Computed values

Calculations on the K2SCl4Br2(1 0 1) surface in I4/m (22.7 Å thin film) with DFT-HSE06 yield an ionization potential of 6.61 eV.
Calculations on the (110) surface of CsKAgSb in Ama2 (12.8 Å film) with DFT-HSE06 yield an ionization potential of 2.76 eV.
With DFT (LDA), we obtain for the Zr2HfCa3N6(1 0 0) surface in C2/m (14.1 Å thin film) an ionization potential of 3.59 eV.
Calculations on a (110) film of MnSc2Mg2S6 (thickness ≈ 10 Å, indices referred to the ordered cell, Se substituted for the outermost S) with HISS yield an ionization potential of 6.37 eV.
Calculations on the SnEuF7(1 0 0) surface in P2_1 (11.8 Å thin film) with DFT-PBEsol yield an ionization potential of 8.41 eV.
Calculations on the TlHClBr(0 1 0) surface in Cm (10.0 Å thin film) with optB88-vdW yield an ionization potential of 6.05 eV.
With r2SCAN+rVV10, we obtain for the CuCs5Sb2(10-10) surface in R-3m (9.2 Å thin film) an ionization potential of 1.66 eV.
With HISS+SOC, we obtain for a sheet of TeAsI in P2_1/m (4L) an ionization potential of 5.85 eV.
With DFT-HSE06, we obtain for the ordered Cd0.2Zn0.8S(1 0 0) surface in Imm2 (5.8 Å thin film) an ionization potential of 6.65 eV.
Calculations on a sheet of H4Al2Si2O9 in P1 (2 layers) with TASK (remark: doubtful) yield an ionization potential of 8.75 eV.
Calculations on the (110) surface of In6HgTe4 in P-1 (8.1 Å film) with HSE12 (remark: doubtful: this k-mesh is coarse for a metal) yield an ionization potential of 4.84 eV.
Calculations on the TlHBr2(1 0 0) surface in I4/mcm (11.0 Å thin film) with DFT-r2SCAN yield an ionization potential of 6.30 eV.